the reaction WO2Cl2* → WO2Cl* + Cl* on Si-terminated tetragonal WSi2(112) precovered with 12.9 O per nm², 1.24 nm² cell
functional: optB88-vdW//rev-vdW-DF2
remark: the same calculation in rev-vdW-DF2 missed its lab check on clean surfaces' barriers; the surface itself rearranges; the layer rearranges into a higher form than its reference, and a lower one may exist; may include a further rebuilding of the surface
reverse activation barrier from the separately adsorbed products: 1.89 eV

α-cristobalite SiO2(101) surface with 4.9 single silanol groups per nm², band of the Si-O stretch of O bonded to Si and Zn (one mode per cell) at the reacting site after the step Zn-O-H* + HfCl4 → Zn-O-HfCl3* + HCl (earlier: ZnMe2 binds at O-H and loses Me as CH4, then H2O replaces the grafted group's Me with OH, releasing CH4), cell area 1.6 nm²
functional: rev-vdW-DF2
remark: not checked against measurements; the product may have lower forms
surface-normal component of the infrared intensity per cell: 140 km/mol

aminated m-HfO2(001) surface with bridging NH2 and bridging OH coverages of 3.8 and 3.8 nm⁻², respectively, N atom (in C8H25N4Sn; bonded to 2 C and Sn; one of 2 alike) of reacted Sn(NMe2)4 (turned into C8H25N4Sn (with H from the slab, on Hf and N)), surface coverage 0.95 nm⁻²
functional: r2SCAN ΔSCF on r2SCAN+rVV10 geometries
remark: not checked against measurements; the surface is metastable, as it has a lower form; other products may be lower
N 1s core-level shift relative to N bonded to 2 C and Sn in gas-phase Sn(NMe2)4: -1.32 eV
ΔBE_initial(N 1s) vs. N bonded to 2 C and Sn in Sn(NMe2)4(g): -0.55 eV
ΔBE_FS(N 1s) vs. N bonded to 2 C and Sn in gas-phase Sn(N(CH3)2)4: -0.77 eV

baddeleyite (zirconia), O-site Se, charge -1, spin 1/2, on the O site with 3 Zr at a mean 2.09 Å, about C1 symmetry, nucleus: Zr with 7 O at 2.06 to 2.31 Å, 5.59 Å from the atom with the most spin
functional: DD-PBE0 on HSE06 geometries
remark: hardly checked against measurements for such a metal; much of the isotropic part may be the PAW potential's error; the isotropic part is numerically unsure by about 3 MHz; the orbital term is left out, and may be large; the isotropic part lacks core polarization
isotropic component of the ⁹¹Zr hyperfine tensor: -4.88 MHz

β-gallium oxide, O-site C, threefold O site bonded to two tetrahedral Ga, defect charge -1, open shell with 1 unpaired electron
functional: r2SCAN meta-GGA
nearest-neighbor C–Ga distance (2 Ga atoms): 1.87 angstrom
radial force constant kr between C and each of its 2 nearest Ga neighbours: 17.2 eV/Å²
C–Ga distance (3rd nearest Ga atom): 1.90 angstrom
spring constant for stretching between carbon and the 3rd closest gallium atom: 15.2 eV/Å²

Zr(NEtMe)4 adsorbed on bare GaAs(110), coverage 0.55 per nm², intact
functional: r2SCAN+rVV10
remark: this method missed its lab check
E_slab+ads − E_slab − E_ads,free: -2.10 eV

Ir(111) (clean surface), ordered monolayer of the phosphonic acid C10H6F17O3P (R-PO(OH)2 → RPO3H* + ½ H2, R = 1H,1H,2H,2H-perfluorodecyl), molecules packed at 2.24 per nm², 1 to a cell
functional: rev-vdW-DF2
remark: not checked against measurements
φ (uncoated substrate): 5.79 eV

CH3CH2OH on CH2CHCH2-precovered Ru(0001) (2.9 CH2CHCH2/nm²), surface cell area 1.02 nm²
functional: RPBE//rev-vdW-DF2
remark: the same calculation in rev-vdW-DF2 missed its lab check on clean surfaces
chemisorption or physisorption energy (negative if bound): 0.32 eV

Si(NH2)F2-NHSiH3 + N(CH3)4⁺/OH⁻ reaction in water (Si–N cleavage, silicon nitride cluster model), 3 more waters included explicitly, 1 mol dm⁻³ etchant with its components already associated, proceeds associatively
functional: LC-ωPBE-D3(BJ)/SMD//B3LYP-D4
remark: this method missed its lab check; the change with temperature is unreliable; ωB97M-V's Si-N barriers are far below those from measured etch rates
log10 of the pseudo-first-order Eyring rate constant per bond in s⁻¹ at 80 °C and 1 mol/L preassociated etchant: 4.7

amorphous form of In2O3, O atom (bonded to 4 In at 2.11 to 2.44 Å), melt-quench model no. 5, without defects
functional: LAK on r2SCAN geometries
remark: such values missed their lab check; a learned potential made the glass
¹⁷O C_Q: -2.82 MHz

clean α-Al2O3(1-102) surface, ordered monolayer of C6H6O (R-OH → RO* + H*, R = phenyl, H* on a surface anion), molecules packed at 2.74 per nm², 2 to a cell
functional: rev-vdW-DF2
remark: not checked against measurements
ΔE_rxn per molecule (vs uncoated surface + gas, negative if favourable): -2.14 eV
area-normalised energy of reaction between the uncoated substrate and the vapour (negative when exothermic): -5.9 eV/nm²

interstitial Zn in amorphous GeO2, mean over the most stable site of each cell
functional: HSE06 on r2SCAN geometries
remark: not checked against measurements; a learned potential made the glass
(0/2+) thermodynamic transition level above the valence band edge: 3.12 eV

MoO2I2* → MoOI2* + O* on Mo(321) precovered with 10.8 O/nm², surface cell area 1.11 nm²
functional: harmonic transition-state theory on RPBE//rev-vdW-DF2
remark: the barrier may be far too high, as the path may not begin at the reactant's lowest pose; the saddle has no imaginary mode on a rigid slab; the layer rearranges into a higher form than its reference, and a lower one may exist; may be too fast, as any rise to the separated fragments isn't counted
log10 of the reactive sticking coefficient at 300 °C, neglecting site blocking by the layer: -2.8

Zr substituting for Ni at the Σ5 (210)[001] symmetric tilt grain boundary in CsCl-type NiAl, one Zr atom per 0.37 nm² of boundary, pulled along its normal at 0 K with the lateral lattice held, 88-site bicrystal 5.7 Å across at its narrowest with boundaries 14 Å apart, strain counted from the clean bicrystal's length, tension positive
functional: RPBE
remark: not fully relaxed; a rearranged structure's, as it has already given way in part
normal component of stress at 21% extension: 7.4 GPa

Mo(CO)2(NH3) + CO dissociation channel of the isolated Mo(CO)3(NH3) molecule
functional: CCSD(T)//ωB97X-D3(BJ)
remark: not checked against measurements; a ground state's spin is unsure
bond dissociation energy at 0 K: 2.51 eV

Rh(111) (clean surface), ordered monolayer of the carboxylic acid C5H10O2 (R-COOH → RCOO* + ½ H2, R = butyl), molecules packed at 4.02 per nm², 1 to a cell
functional: rev-vdW-DF2
remark: this kind of calculation missed its lab check; such tilts were far too large
tail tilt angle θ from the surface normal: 52 degrees